Computed values

With DD-r2SCAN, we obtain for a gallium interstitial in InGaZnO4 (indium gallium zinc oxide) (P2/m, no. 10) (ordered-cation model, N↑ − N↓ equivalent to 1 μB at q = +2 and 0 μB at q = +1, q = +1 not in its lowest-energy configuration but a metastable one) (remark: one charge is never the lowest (negative U); the same atoms are lower as another defect; such values missed their lab check) an emission width at 0 K (hole capture at charge +1) of 0.55 eV.
With ωB97M-V without VV10//ωB97X-D3(BJ), we obtain for gaseous nBuNH2 (name: butylamine) a dipole moment of 1.36 D and a mean static electronic polarizability of 9.41 Å³.
With harmonic transition-state theory on RPBE//rev-vdW-DF2, we obtain for the reaction Al(iPr-amd)(CH3)2* → Al(CH3)2* + iPr-amd* on Al-terminated θ-CuAl2(001) (iPr-amd: N,N'-diisopropylacetamidinate) a log10 of the backward rate constant in s⁻¹ (300 °C, per site at unit coverages) of 4.0 and a log10 of the reaction probability per collision from the gas (300 °C) of -20.7.
With r2SCAN ΔSCF on r2SCAN+rVV10 geometries, we obtain for an F atom (bonded to 3 Rh of the surface; one of 2 alike) of reacted XeF2 (split into Xe (on Rh) and 2 × F (on Rh)) on clean Rh(111) (coverage 1.01 × 10¹⁴ cm⁻²) (remark: not checked against measurements; other products may be lower) a core-level F 1s binding-energy shift (relative to F bonded to Xe in gaseous XeF2, after adding the adsorbate-free surface's work function) of -3.48 eV, an initial-state part of the F 1s shift (relative to F bonded to Xe in gaseous XeF2, after adding the adsorbate-free surface's work function) of -0.03 eV and a final-state (screening) part of the F 1s shift (relative to F bonded to Xe in gaseous XeF2, after adding the adsorbate-free surface's work function) of -3.45 eV.
With r²SCAN, we obtain for an O atom (bonded to 2 In and 2 Zn; 3.98 Å from the defect) at interstitial H (charge -1; as H on metal; nearest metals In at 1.9 Å, In at 1.9 Å, In at 3.1 Å, Zn at 3.1 Å and Zn at 3.2 Å) in amorphous In-Zn oxide (In:Zn = 1:2) (remark: not checked against measurements; a learned potential made the glass; usually not the lowest form at this charge; without the cell's charged background, about 0.2 eV higher per unit of positive charge; with the core hole its sign may differ) an initial-state O 1s binding-energy shift (relative to its element's mean in the defect-free film) of 0.34 eV and an initial-state O 1s binding-energy shift (relative to the same atom without the defect) of -0.01 eV.
Calculations on the Si(CH3)3(OCH3) + cyclo-(OSiH2OSiH2OSiH2OSiH2) → Si(CH3)3(OSiH2OSiH2OSiH2OSiH2OCH3) transition state (gas phase) (singlet path; second reactant: a molecular model of a siloxane ring of four Si; surface modeled: silica) with ωB97X-D3(BJ) yield a Si-O distance (shorter breaking bond) of 1.90 Å, a Si-O Mayer bond order (shorter breaking bond) of 0.60, a Si-O distance (longer breaking bond) of 1.96 Å, a Si-O Mayer bond order (longer breaking bond) of 0.50, a Si-O distance (shorter forming bond) of 1.76 Å and a Si-O Mayer bond order (shorter forming bond) of 0.77.
With PBEsol on rescaled r2SCAN geometries, we obtain for helium interstitial migration in Al3Sc (scandium trialuminide) (Pm-3m, no. 221) (remark: not checked against measurements) a migration barrier for diffusion in three dimensions (without zero-point energy) of 1.02 eV and a migration barrier for diffusion in three dimensions (with zero-point energy from r2SCAN) of 0.97 eV.
Calculations on the gas-phase ion-pair formation e⁻ + AsMe2(NCO) → AsMe(NCO)⁺ + CH3⁻ + e⁻ with PBE0-D3(BJ)//ωB97X-D3(BJ) (remark: not checked against measurements) yield a thermochemical threshold energy at 0 K of 10.71 eV.